Calculated properties

InGaUBr6 (space group P-31c) by r²SCAN+U -> volume 38.4 Å3/atom
BaLa2S4 (space group Cmcm) by r²SCAN+rVV10 -> volume 29.1 Å3/atom